Simulation summary

Al9Sb7Te3(100) surface (Cm) | r2SCAN+rVV10 | surface energy 0.6 J/m²
Mg2Ni2H3 (Cmmm) | PBEsol | density 4.60 g/cm³ | energy above competing phases 79 meV/atom | states at Fermi level 0.20 per eV per atom
NaGdFe2Ti4O12 (P4_2mc) | r2SCAN+U (remark: the magnetic order is undecided) | largest atomic moment 6.88 μB | magnetisation 0.82 T | lead of parallel spins over the best other order 0.0 meV per magnetic atom
HfGeSi (Cmcm) | r2SCAN+rVV10 | bulk modulus 132 GPa